diamond-cubic Ge, antimony-vacancy complex, at the measured lattice, charge 0, spin 1/2, about Cs symmetry, nucleus: Ge with 3 Ge at 2.45 Å and 1 Sb at 2.66 Å, 6.06 Å from the atom with the most spin | DD-PBE0 on HSE06 geometries (remark: the isotropic part lacks core polarization) | isotropic ⁷³Ge hyperfine constant -12.0 MHz | ⁷³Ge dipolar hyperfine constant T (A∥ = a_iso + 2T) -1.34 MHz
tetragonal GeO2, copper on the germanium site, charge 0, spin 3/2, about Cs symmetry, nucleus: Ge with 6 O at 1.82 to 1.97 Å, 2.95 Å from the atom with the most spin | DD-PBE0 on HSE06 geometries (remark: the isotropic part lacks core polarization) | isotropic ⁷³Ge hyperfine constant 4.22 MHz | ⁷³Ge dipolar hyperfine constant T (A∥ = a_iso + 2T) -0.11 MHz